Calculated properties

According to HSE, an interstitial Li atom (Liᵢ) in monoclinic hafnia (spin magnetic moments of 0 and 1 μB in charge states +1 and 0, respectively) (remark: one charge is never the lowest (negative U); such values missed their lab check) has a relaxation energy in charge state +1, from the equilibrium geometry of charge state 0 of 1.00 eV, a dimensionless Huang–Rhys coupling constant S for the defect relaxing in charge state +1 from its charge 0 geometry of 25, an effective vibrational energy ħΩ of the charge +1 state along the +1/0 configuration coordinate of 33 meV and an effective vibrational energy ħΩ of the charge 0 state along the +1/0 configuration coordinate of 30 meV.